Computed values

LAK on r2SCAN geometries run on amorphous In-Ga-Zn oxide (In:Ga:Zn = 2:3:1), Ga atom (bonded to 5 O and 1 H; to 5 O without the defect; 2.10 Å from the defect) at an O vacancy with one H 3.9 Å away (charge -1; as H on metal; the missing O was bonded to 1 In, 2 Ga and 1 Zn; the metals nearest to the vacant site are Zn at 1.5 Å, Ga at 1.8 Å, Ga at 2.1 Å, Zn at 2.6 Å and In at 3.6 Å) (remark: such values missed their lab check; a learned potential made the glass; metals trap two of the electrons, and in HSE06 such forms are almost never as stable as charge +1) finished: quadrupole coupling C_Q of ⁷¹Ga = 21.2 MHz
HSE06 on r2SCAN geometries run on amorphous In-Ga-Zn oxide (In:Ga:Zn = 1:2:1), Ga atom (bonded to 5 O; to 4 O without the defect; 3.60 Å from the defect) at an O vacancy holding two H (charge 0; as two H on metals; the missing O was bonded to 2 Ga and 1 Zn; nearest metals Ga at 1.7 Å, Zn at 2.6 Å, Ga at 2.6 Å, Ga at 3.1 Å and Ga at 3.1 Å) (remark: such values missed their lab check; a learned potential made the glass; includes a lasting rearrangement of the glass; the sign means little, as η is near 1) finished: quadrupole coupling C_Q of ⁷¹Ga = -11.7 MHz
DFT-r2SCAN run on amorphous indium gallium oxide with an atomic In:Ga ratio of 2:1, Ga atom (neighbours O at 1.90, 1.95, 1.97, 2.00, 2.14 and 2.22 Å; nearest metal Ga at 2.89 Å; 2.63 Å from the defect) at interstitial H (charge +1; as a hydroxyl; nearest metals In at 2.6 Å, Ga at 2.6 Å, In at 2.7 Å, In at 2.8 Å and In at 3.5 Å) (remark: such values missed their lab check; a learned potential made the glass) finished: quadrupole coupling C_Q of ⁷¹Ga = 27.1 MHz, field-gradient asymmetry η = 0.13
DFT-r2SCAN run on amorphous indium gallium oxide with an atomic In:Ga ratio of 1:5, Ga atom (bonded to 5 O; 3.71 Å from the defect) at interstitial H (charge +1; as a hydroxyl; nearest metals Ga at 2.4 Å, Ga at 2.5 Å, Ga at 2.7 Å, Ga at 2.7 Å and In at 3.5 Å) (remark: such values missed their lab check; a learned potential made the glass; includes a lasting rearrangement of the glass) finished: quadrupole coupling C_Q of ⁷¹Ga = -20.9 MHz, field-gradient asymmetry η = 0.40
LAK on r2SCAN geometries run on amorphous indium gallium oxide with an atomic In:Ga ratio of 1:2, Ga atom (bonded to 4 O; 3.50 Å from the defect) at interstitial H (charge -1; as H on metal; nearest metals Ga at 1.7 Å, In at 1.9 Å, Ga at 3.1 Å, Ga at 3.2 Å and In at 3.2 Å) (remark: such values missed their lab check; a learned potential made the glass; usually not the lowest form at this charge; includes a lasting rearrangement of the glass) finished: quadrupole coupling C_Q of ⁷¹Ga = -11.1 MHz
DFT-r2SCAN run on amorphous In-Ga oxide (In:Ga = 3:1), Ga atom (bonded to 5 O; to 6 O without the defect; 2.27 Å from the defect) at an O vacancy (charge +2; the missing O was bonded to 2 In and 1 Ga; nearest metals In at 2.3 Å, Ga at 2.3 Å, In at 2.4 Å, Ga at 3.2 Å and In at 3.4 Å) (remark: such values missed their lab check; a learned potential made the glass; includes a lasting rearrangement of the glass) finished: quadrupole coupling C_Q of ⁷¹Ga = -22.9 MHz, field-gradient asymmetry η = 0.63
LAK on r2SCAN geometries run on amorphous In-Ga-Zn-O (In:Ga:Zn = 1:3:2), Ga atom (bonded to 4 O; 3.91 Å from the defect) at an O vacancy (charge 0; the missing O was bonded to 2 Ga and 2 Zn; nearest metals Zn at 1.5 Å, Ga at 1.5 Å, Zn at 2.3 Å, Ga at 2.3 Å and Ga at 3.5 Å) (remark: such values missed their lab check; a learned potential made the glass) finished: quadrupole coupling C_Q of ⁷¹Ga = -3.0 MHz
HSE06 on r2SCAN geometries run on amorphous gallium zinc oxide with an atomic Ga:Zn ratio of 1:5, Ga atom (bonded to 4 O; to 5 O without the defect; 2.44 Å from the defect) at an O vacancy holding one H (charge +1; as H on metal; the missing O was bonded to 1 Ga and 2 Zn; nearest metals Zn at 1.7 Å, Zn at 1.9 Å, Ga at 2.4 Å, Zn at 2.8 Å and Zn at 2.8 Å) (remark: such values missed their lab check; a learned potential made the glass) finished: quadrupole coupling C_Q of ⁷¹Ga = 19.0 MHz
HSE06 on r2SCAN geometries run on amorphous gallium zinc oxide with an atomic Ga:Zn ratio of 1:2, Ga atom (bonded to 4 O at 1.84 to 1.91 Å), quenched structure 5, no defects (remark: such values missed their lab check; a learned potential made the glass; the sign means little, as η is near 1) finished: quadrupole coupling C_Q of ⁷¹Ga = 15.8 MHz
HSE06 on r2SCAN geometries run on amorphous gallium zinc oxide with an atomic Ga:Zn ratio of 1:1, Ga atom (bonded to 4 O; 2.82 Å from the defect) at an O vacancy holding one H (charge +1; as H on metal; the missing O was bonded to 3 Ga; nearest metals Ga at 1.9 Å, Ga at 2.4 Å, Ga at 2.8 Å, Zn at 2.9 Å and Zn at 3.4 Å) (remark: such values missed their lab check; a learned potential made the glass) finished: quadrupole coupling C_Q of ⁷¹Ga = -20.8 MHz
HSE06 on r2SCAN geometries run on amorphous In-Ga-Zn oxide (In:Ga:Zn = 1:4:1), Ga atom (bonded to 6 O; 3.10 Å from the defect) at interstitial H (charge -1; as H on metal; nearest metals Ga at 1.6 Å, Ga at 1.8 Å, Zn at 2.8 Å, Ga at 3.1 Å and In at 3.2 Å) (remark: such values missed their lab check; a learned potential made the glass; usually not the lowest form at this charge) finished: quadrupole coupling C_Q of ⁷¹Ga = 13.5 MHz
DFT-r2SCAN run on amorphous gallium zinc oxide with an atomic Ga:Zn ratio of 2:1, Ga atom (bonded to 4 O; 3.65 Å from the defect) at interstitial H (charge -1; as H on metal; nearest metals Ga at 1.5 Å, Zn at 2.4 Å, Ga at 2.5 Å, Ga at 2.9 Å and Ga at 3.3 Å) (remark: such values missed their lab check; a learned potential made the glass; usually not the lowest form at this charge) finished: quadrupole coupling C_Q of ⁷¹Ga = 13.9 MHz, field-gradient asymmetry η = 0.72
DFT-r2SCAN run on amorphous gallium zinc oxide with an atomic Ga:Zn ratio of 5:1, Ga atom (bonded to 4 O at 1.78 to 1.92 Å), quenched structure 3, no defects (remark: such values missed their lab check; a learned potential made the glass) finished: quadrupole coupling C_Q of ⁷¹Ga = 26.3 MHz, field-gradient asymmetry η = 0.34
DFT-r2SCAN run on amorphous In-Ga-Zn-O (In:Ga:Zn = 3:2:1), Ga atom (bonded to 5 O; 3.19 Å from the defect) at interstitial H (charge -1; as a hydroxyl; nearest metals Ga at 2.4 Å, In at 2.8 Å, In at 3.0 Å, In at 3.2 Å and Ga at 3.2 Å) (remark: such values missed their lab check; a learned potential made the glass; it may ionize in a larger cell; metals trap two of the electrons, and in HSE06 such forms are almost never as stable as charge +1; includes a lasting rearrangement of the glass; the sign means little, as η is near 1) finished: quadrupole coupling C_Q of ⁷¹Ga = -23.4 MHz, field-gradient asymmetry η = 1
HSE06 on r2SCAN geometries run on amorphous indium gallium oxide with an atomic In:Ga ratio of 1:1, Ga atom (bonded to 5 O; 3.02 Å from the defect) at an O vacancy (charge +2; the missing O was bonded to 2 In and 1 Ga; nearest metals In at 2.1 Å, In at 2.7 Å, Ga at 3.0 Å, Ga at 3.0 Å and Ga at 3.2 Å) (remark: such values missed their lab check; a learned potential made the glass; includes a lasting rearrangement of the glass) finished: quadrupole coupling C_Q of ⁷¹Ga = 17.5 MHz
HSE06 on r2SCAN geometries run on amorphous In-Ga-Zn oxide (In:Ga:Zn = 1:1:2), Ga atom (bonded to 4 O; 3.48 Å from the defect) at interstitial H (charge -1; as H on metal; nearest metals Zn at 1.6 Å, Ga at 1.7 Å, Ga at 3.5 Å, In at 3.5 Å and In at 3.6 Å) (remark: such values missed their lab check; a learned potential made the glass; usually not the lowest form at this charge) finished: quadrupole coupling C_Q of ⁷¹Ga = 20.3 MHz
LAK on r2SCAN geometries run on amorphous In-Ga-Zn-O (In:Ga:Zn = 10:1:1), Ga atom (bonded to 5 O; 1.35 Å from the defect) at an O vacancy (charge +2; the missing O was bonded to 2 In and 1 Ga; nearest metals Ga at 1.3 Å, In at 2.4 Å, In at 2.5 Å, Zn at 2.9 Å and In at 3.3 Å) (remark: such values missed their lab check; a learned potential made the glass; includes a lasting rearrangement of the glass) finished: quadrupole coupling C_Q of ⁷¹Ga = -19.7 MHz
DFT-r2SCAN run on amorphous In-Ga-Zn-O (In:Ga:Zn = 4:1:1), Ga atom (bonded to 4 O at 1.80 to 1.88 Å), quenched structure 5, no defects (remark: such values missed their lab check; a learned potential made the glass) finished: quadrupole coupling C_Q of ⁷¹Ga = -18.0 MHz, field-gradient asymmetry η = 0.64
LAK on r2SCAN geometries run on amorphous In-Ga-Zn-O (In:Ga:Zn = 2:1:2), Ga atom (bonded to 4 O; 3.55 Å from the defect) (the lower in coupling of 2 such) at an O vacancy with one H 2.2 Å away (charge -1; as H on metal; the missing O was bonded to 2 In and 1 Zn; the metals nearest to the vacant site are Zn at 1.7 Å, In at 2.0 Å, In at 2.4 Å, Zn at 2.9 Å and Ga at 3.5 Å) (remark: such values missed their lab check; a learned potential made the glass; metals trap two of the electrons, and in HSE06 such forms are almost never as stable as charge +1) finished: quadrupole coupling C_Q of ⁷¹Ga = -19.8 MHz
LAK on r2SCAN geometries run on a-InGaZnO4 (cooling rate 3 K/ps), Ga atom (bonded to 5 O; 3.59 Å from the defect) at interstitial H (charge +1; as a hydroxyl; nearest metals Ga at 2.3 Å, Ga at 2.6 Å, In at 2.8 Å, Zn at 2.9 Å and In at 3.0 Å) (remark: such values missed their lab check; a learned potential made the glass; includes a lasting rearrangement of the glass) finished: quadrupole coupling C_Q of ⁷¹Ga = -2.3 MHz
LAK on r2SCAN geometries run on amorphous In-Ga-Zn-O (In:Ga:Zn = 3:1:1), Ga atom (neighbours O at 1.83, 1.84 and 1.86 Å; H at 1.54 Å; nearest metal In at 2.94 Å; 1.54 Å from the defect) at an O vacancy with one H 3.4 Å away (charge -1; as H on metal; the missing O was bonded to 2 In, 1 Ga and 1 Zn; the metals nearest to the vacant site are In at 1.9 Å, In at 1.9 Å, In at 2.5 Å, Zn at 2.5 Å and Ga at 3.3 Å) (remark: such values missed their lab check; a learned potential made the glass; metals trap two of the electrons, and in HSE06 such forms are almost never as stable as charge +1; the sign means little, as η is near 1) finished: quadrupole coupling C_Q of ⁷¹Ga = 18.7 MHz, field-gradient asymmetry η = 0.92
DFT-r2SCAN run on amorphous In-Ga-Zn-O (In:Ga:Zn = 1:3:6), Ga atom (bonded to 4 O; 3.59 Å from the defect) at interstitial H (charge -1; as H on metal; nearest metals Zn at 1.7 Å, Zn at 1.7 Å, Ga at 2.9 Å, Zn at 3.1 Å and Ga at 3.4 Å) (remark: such values missed their lab check; a learned potential made the glass; usually not the lowest form at this charge) finished: quadrupole coupling C_Q of ⁷¹Ga = 13.7 MHz, field-gradient asymmetry η = 0.53